orthorhombic TiCuAl₂ (space group Imm2, orthorhombic), uniaxial strain ε = +4.5% along [010] by DFT (PBE) (remark: doubtful) → uniaxial stress (+ tensile, − compressive) 7.465 GPa
CsSnI₂Br perovskite (space group P4/mmm, tetragonal), under uniaxial strain of +2% in the [100] direction, other dimensions fixed by DFT (PBEsol) → uniaxial stress (+ tensile, − compressive) 0.830 GPa
orthorhombic W₂TeO₉ (space group Cmmm, orthorhombic), uniaxial strain ε = -3.6% along [100] by DFT (PBE) → uniaxial stress (+ tensile, − compressive) -13.28 GPa
rhombohedral CdCuO₂ (space group R3m, rhombohedral), uniaxial strain ε = +1% along [0001] by DFT (PBE) (remark: doubtful) → uniaxial stress (+ tensile, − compressive) 0.765 GPa
tetragonal ReWMo₂O₁₂ (space group I4mm, tetragonal), uniaxial strain ε = +2.4% along [001] by DFT (PBEsol) → uniaxial stress (+ tensile, − compressive) 2.273 GPa
trigonal ordered Mg₀.₅Cd₀.₅Te (space group P3m1, trigonal), under uniaxial strain of +3% in the [11-20] direction, other dimensions fixed by DFT-LDA → uniaxial stress (+ tensile, − compressive) 1.739 GPa
orthorhombic Si₂GeO₆ (space group C222, orthorhombic), under uniaxial strain of +2% in the [100] direction, other dimensions fixed by DFT (PBEsol) → uniaxial stress (+ tensile, − compressive) 3.760 GPa
YGa2 (space group P6/mmm), +1.5% uniaxial strain along [0001] by r2SCAN meta-GGA (remark: doubtful: two programs disagree under PBEsol) → uniaxial stress (+ tensile, − compressive) 1.915 GPa
rhombohedral AlCu (space group R-3m, rhombohedral), uniaxial strain ε = +1.5% along [0001] by DFT (PBE) (remark: doubtful) → uniaxial stress (+ tensile, − compressive) 3.095 GPa
orthorhombic NiCu₃Al₄ (space group Pmmm, orthorhombic), under uniaxial strain of +3.6% in the [100] direction, other dimensions fixed by DFT (PBEsol) → uniaxial stress (+ tensile, − compressive) 5.447 GPa
monoclinic ordered Si₀.₅Ge₂.₅N₄ (space group Pm, monoclinic), under uniaxial strain of -1.5% in the [010] direction, other dimensions fixed by DFT (PBEsol) → uniaxial stress (+ tensile, − compressive) -6.716 GPa
copper, uniaxial strain ε = +2.4% along [111] by DFT (PBEsol) (remark: doubtful) → uniaxial stress (+ tensile, − compressive) 5.469 GPa
monoclinic BiSbTe₃ (space group P2/m, monoclinic), uniaxial strain ε = +2% along [010] by PBE+D3 → uniaxial stress (+ tensile, − compressive) 1.019 GPa
orthorhombic Sn₂CSi₅ (space group Cmm2, orthorhombic), uniaxial strain ε = -3% along [100] by WC → uniaxial stress (+ tensile, − compressive) -2.143 GPa
AsTe (space group Fm-3m), +2.4% uniaxial strain along [111] by r2SCAN meta-GGA → uniaxial stress (+ tensile, − compressive) 1.069 GPa
monoclinic ordered Zn₁.₅Cd₀.₅SnO₄ (space group Pm, monoclinic), under uniaxial strain of -3.6% in the [001] direction, other dimensions fixed by DFT (PBEsol) → uniaxial stress (+ tensile, − compressive) -6.649 GPa
orthorhombic ordered W₀.₇₅Mo₀.₂₅O₃ (space group Amm2, orthorhombic), uniaxial strain ε = -3% along [100] by DFT (PBEsol) → uniaxial stress (+ tensile, − compressive) -6.559 GPa
Cu2In2Se3S (space group C2), +1.6% uniaxial strain along [010], other dimensions held by DFT (PBE) (remark: doubtful) → uniaxial stress (+ tensile, − compressive) 1.048 GPa
Pb3CdSeTe3 (space group Pmmm), -1.2% uniaxial strain along [010] by DFT-LDA → uniaxial stress (+ tensile, − compressive) -1.588 GPa
monoclinic RuCuAl₄ (space group P2₁/m, monoclinic), uniaxial strain ε = -3% along [001] by DFT (PBEsol) (remark: doubtful) → uniaxial stress (+ tensile, − compressive) -3.482 GPa
monoclinic AuCuSnBi (space group P2/m, monoclinic), uniaxial strain ε = -0.8% along [010] by DFT (PBE) (remark: doubtful) → uniaxial stress (+ tensile, − compressive) -0.345 GPa
half-Heusler lithium zinc phosphide, uniaxial strain ε = -0.5% along [001] by DFT (PBEsol) (remark: doubtful) → uniaxial stress (+ tensile, − compressive) -0.881 GPa
orthorhombic ordered Ge₀.₂₅Si₀.₇₅O₂ (space group Immm, orthorhombic), uniaxial strain ε = -3% along [010] by DFT (PBEsol) → uniaxial stress (+ tensile, − compressive) -17.90 GPa
monoclinic Sn₄GeSi₇ (space group Cm, monoclinic), uniaxial strain ε = +1% along [010] by GFN1-xTB (tight binding) → uniaxial stress (+ tensile, − compressive) 0.592 GPa